r2SCAN meta-GGA gives the (101) surface of La2Pd6Si [Immm] a work function Φ of 3.9 eV.
r2SCAN meta-GGA gives the (11-26) facet of rhombohedral SnTe3 [R-3m] a work function Φ of 4.6 eV.